Calculated properties

GW (G0W0 from r²SCAN) gives ScGa2AlN4 (Amm2) (-0.75% uniaxial strain along [100]) a computed band gap of 3.71 eV.

GAM gives shandite-type In<sub>2</sub>Ni<sub>3</sub>Se<sub>2</sub> (at 4 GPa) an electronic DOS in a window of about ±0.2 eV centered on the Fermi energy of 0.520 states/eV per atom.

r2SCAN meta-GGA gives InNaCs<sub>2</sub>Cl<sub>6</sub> (Fm-3m, no. 225) a V/N of 29.6 A^3/atom.

TM gives ReHfS<sub>2</sub>Te<sub>2</sub> (P3m1, no. 156) (remark: doubtful: it includes the strain energy of another functional's geometry) a formation energy of -0.53 eV per atom.